DFT results

When Pt4Zn3Si3 [P2/m] is calculated with PET-OMAD-S (machine-learned potential), the lowest optical phonon at the zone centre (negative if imaginary) is 68.25 cm⁻¹.

We ran GGA-PBE on LuY3O6 [R3] and found that its volume is 14.5 Å³ per atom.